r²SCAN gives LuNiGa (Pnma) a formation energy per atom of -0.67 eV atom⁻¹.